Calculated properties

At the hybrid DFT (HSE06) level, Fr4OCl2 (I4/mmm) shows a theoretical energy gap of 1.26 eV.

According to DFT (PBEsol), Rh2Pt4In5Sn3 (Pm, No. 6) has a theoretical energy gap of 0.00 eV.